First-principles data

## Pt (space group Fm-3m), A step (close-packed, with a square microfacet) on the (111) surface, unreconstructed, one layer high
PBEsol results
remark: the same calculation in r2SCAN+rVV10 missed its lab check
ratio of step energies (this one's per length to that of the B step (close-packed, with a triangular microfacet)): 1.32
step formation energy per length (extrapolated to an isolated step from terraces 6.4 to 13.6 Å wide): 130.7 meV/Å